Computed values

1. YMg4Cu (Cmmm): r²SCAN magnetization M 0.00 μ_B/atom